First-principles data

ordered In<sub>0.6</sub>Ga<sub>0.4</sub>P<sub>0.6</sub>As<sub>0.4</sub> in Cm, No. 8 by mBJ → calculated bandgap 1.17 eV
wurtzite CdSe in P63mc, (10-10) surface, 7.5 Å film by PBE+D4 → calculated direct band gap 1.404 eV [measured: bulk CdSe (α, P63mc): band gap = 1.74 eV (298 K)]